First-principles data

Within HSE, a vanadium atom occupying a gallium lattice site in InGaZnO4 (indium gallium zinc oxide) (P2/m) (Ga and Zn ordered in rows, charge +1, spin 1/2, about Cs symmetry, nucleus: In with 6 O at 2.14 to 2.22 Å, 3.63 Å from the atom with the most spin, mean of 2 alike) (remark: the isotropic part lacks core polarization) is found to have an indium-115 isotropic HFC constant of 40.5 MHz and a b(¹¹⁵In) (A∥ = a + 2b) of 2.14 MHz. Interstitial O in bixbyite In2O3 (Ia-3) (charge +1, spin 1/2, about C1 symmetry, nucleus: In with 6 O at 2.08 to 2.26 Å, 2.18 Å from the atom with the most spin) was studied in r2SCAN on HSE06 geometries (remark: the isotropic part lacks core polarization), where its indium-115 isotropic HFC constant equals -45.9 MHz and its b(¹¹⁵In) (A∥ = a + 2b) equals -1.43 MHz.